| crystal | symmetry | functional | mean distance from Rh to its 6 nearest neighbours [Å] | mean distance from Ir to its 6 nearest neighbours [Å] |
|---|---|---|---|---|
| Ir2RhTe3S6 | C2/m | DFT-PBEsol | 2.354 | 2.354 |